DFT results

Q: What does DD-r²SCAN give for a Zn–Hf defect pair (Zn$_{Al}$–Hf$_{Al}$) in alpha-aluminum oxide (No. 167) (in its lowest form at each charge) (remark: not checked against measurements)?
A: The defect relaxation volume in charge state -1 at E$_F$ = E$_{VBM}$ is 17.3 Å3 and the Ω$_{rel}$ for q = -1 with E$_F$ at the conduction-band minimum is 9.2 Å3.